First-principles data

crystal  case  method  remark  mean internuclear distance r of the bonds taking part in the stretch [angstrom]
otherwise hydrogen-saturated 2×1 silicon (001) surface  band of the Ge-H stretch of GeH bonded to Ge and Si (one mode per cell) at the reacting site after the step GeH3* → GeH* + H2(g) (at the two atoms of one dimer (Ge-GeH3 and Ge-H)), lateral cell size 2.4 nm²  rev-vdW-DF2  the product may have lower forms  1.623
hydroxylated (101) face of α-cristobalite SiO$_{2}$ with 4.9 OH nm⁻² present as single silanols  band of the O-H stretch of weakly hydrogen-bonded OH bonded to Si (the higher in wavenumber of 2 such; 2 modes per cell) at the reacting site before the step O-HfCl3* + N2H4 → O-HfCl2(NHNH2)* + HCl (earlier: HfCl4 binds at O-H and loses Cl as HCl), lateral cell size 1.6 nm²  rev-vdW-DF2  -  0.974